Computed values

According to r2SCAN ΔSCF on r2SCAN+rVV10 geometries, an O atom (bonded to 2 O) of intact adsorbed O3 on clean m-HfO2(001) (coverage 0.95 per nm²) (remark: not checked against measurements; the surface is metastable, as it has a lower form; at best metastable, as a reacted form is lower; a bond of the surface opens) has an initial-state part of the O 1s shift (relative to O bonded to 2 O in gaseous O3) of -3.59 eV.
At the r2SCAN ΔSCF on r2SCAN+rVV10 geometries level, an O atom (in C9H21O3Ti; bonded to C and Ti, and to Ti of the surface; one of 3 alike) of the adsorbed product of the step Ti(OiPr)4 → Ti(OiPr)3* + OiPr* on clean TiN(100) (coverage 0.86 per nm²) (remark: not checked against measurements; not fully relaxed in its magnetic state; the product may have lower forms) shows an initial-state part of the O 1s shift (relative to O bonded to C and Ti in gaseous Ti(OiPr)4, after adding the adsorbate-free surface's work function) of 0.58 eV.
At the r2SCAN ΔSCF on r2SCAN+rVV10 geometries level, an O atom (in C3H9O4Si; bonded to H and O; donating an H bond to O) of the adsorbed product of the step O-SiHMe(OEt)* + O3 → O-SiMe(OEt)(OOOH)* (earlier: SiHMe(OEt)2 binds at O-H and loses OEt as EtOH) on (101) face of alpha-cristobalite SiO2 carrying 4.9 hydroxyls per square nanometre as single silanols (coverage 0.61 per nm²) (remark: not checked against measurements; the product may have lower forms) shows an initial-state part of the O 1s shift (relative to O bonded to O in gaseous O3) of -0.90 eV.